Task: estimate the TASK result for interstitial O near the interface of amorphous Al2O3 on amorphous InGa3Zn2O8 (2.9 Å into the amorphous Al2O3 from interface 2, bonded to 2 O at charge +2, bonded to 3 Al at charge -2) (remark: one site in one model; shallow levels aren't counted).
Answer: stable charge state at the VBM of amorphous InGa<sub>3</sub>Zn<sub>2</sub>O<sub>8</sub> 1 e and stable charge q with the Fermi energy at the amorphous InGa<sub>3</sub>Zn<sub>2</sub>O<sub>8</sub> conduction-band edge -2 e